Compound & Symmetry & System & Method & Remark & Result \\
\hline
Ba$_{3}$Hf$_{2}$SnO$_{9}$ & P4/mmm & - & PBE0 & - & calculated largest E$_{g}$ near the Fermi energy 5.060 eV; calculated electronic gap between occupied and empty levels 5.060 eV \\
ordered Sn$_{0.5}$Si$_{0.5}$O$_{2}$ & I4$_{1}$/amd & neutral point defect $\mathrm{V_{Sn}}$, 36-atom cell, from the pure elements & PBE & - & E$_{form}$ 11.01 eV \\
AuCu3-type lanthanum tristannide & - & - & PBEsol & - & N(E) within ~0.2 eV of E$_{F}$ 0.622 states/eV per atom \\
NbWMoS$_{6}$ & Cm & - & rev-vdW-DF2 & doubtful: it includes the strain energy of another functional's geometry & E$_{form}$ -1.14 eV per atom \\